DFT results

Ac2 Mg1 Mn1 S5 (Cmc21) / r²SCAN / conduction-band effective mass: 0.53 mₑ